(010)-oriented Sn2ZnSr surface (P21/m), 6.8 Å thick by r²SCAN → ⟨dNN⟩ 2.937 Å, extent of the slab's atomic coordinates along the surface normal 5.156 Å, separation of the closest pair of atoms 2.683 Å